Simulation summary

tetragonal InSnF3 (P4/nmm, No. 129); DFT-r2SCAN; electron density-of-states effective mass: 2.00 m0; m*e along the lightest axis: 0.60 m0; maximum directional electron effective mass: 0.74 m0; vertical energy gap from the conduction band edge to the next band up: 0.51 eV; m*_DOS,h: 8.24 m0; hole effective mass in the lightest direction: 1.70 m0
tetragonal TlBeF5 (I-4, No. 82); r2SCAN+rVV10; electron density-of-states effective mass: 0.70 m0; m*e along the lightest axis: 0.53 m0; maximum directional electron effective mass: 0.84 m0; vertical energy gap from the conduction band edge to the next band up: 5.00 eV; m*_DOS,h: 11.86 m0; hole effective mass in the lightest direction: 0.87 m0
orthorhombic PbLaCuS3 (Pnma, No. 62); r2SCAN+rVV10; electron density-of-states effective mass: 1.06 m0; m*e along the lightest axis: 0.22 m0; maximum directional electron effective mass: 9.65 m0; vertical energy gap from the conduction band edge to the next band up: 0.02 eV; m*_DOS,h: 5.97 m0; hole effective mass in the lightest direction: 2.28 m0
HgCd2F6 (P-3m1); r2SCAN+rVV10; electron density-of-states effective mass: 0.42 m0; m*e along the lightest axis: 0.41 m0; maximum directional electron effective mass: 0.48 m0; vertical energy gap from the conduction band edge to the next band up: 2.88 eV; m*_DOS,h: 8.03 m0; hole effective mass in the lightest direction: 2.82 m0
γ-SnF2 (P41212, No. 92); DFT-r2SCAN; electron density-of-states effective mass: 1.36 m0; m*e along the lightest axis: 0.62 m0; maximum directional electron effective mass: 0.83 m0; vertical energy gap from the conduction band edge to the next band up: 0.00 eV; m*_DOS,h: 1.77 m0; hole effective mass in the lightest direction: 1.74 m0
CdTaAsO6 (P312); r2SCAN+rVV10; electron density-of-states effective mass: 0.44 m0; m*e along the lightest axis: 0.36 m0; maximum directional electron effective mass: 0.70 m0; vertical energy gap from the conduction band edge to the next band up: 2.27 eV; m*_DOS,h: 8.96 m0; hole effective mass in the lightest direction: 1.51 m0
cubic LiTl2InCl6 (Fm-3m, No. 225); r2SCAN+rVV10; electron density-of-states effective mass: 0.55 m0; m*e along the lightest axis: 0.56 m0; maximum directional electron effective mass: 0.56 m0; vertical energy gap from the conduction band edge to the next band up: 3.42 eV; m*_DOS,h: 8.13 m0; hole effective mass in the lightest direction: 1.73 m0
tetragonal PbThSi2O8 (I-4m2, No. 119); r2SCAN+rVV10; electron density-of-states effective mass: 0.38 m0; m*e along the lightest axis: 0.36 m0; maximum directional electron effective mass: 0.49 m0; vertical energy gap from the conduction band edge to the next band up: 5.00 eV; m*_DOS,h: 6.08 m0; hole effective mass in the lightest direction: 1.49 m0